DFT results

| Formula | Space group | Theory | Result |
|---|---|---|---|
| CrB-type NbB | Cmcm | DFT-r2SCAN | shear modulus G 210 GPa; elastic modulus (E) 502 GPa |
| Mn7C | Cmcm | DFT-r2SCAN | highest magnetic moment on any atom 3.52 μ_B; magnetic polarization J 0.00 T; modulus of the electron spin polarization P(E_F) 0.00 %; energy change from FM to the most stable non-FM ordering -206 meV per magnetic atom |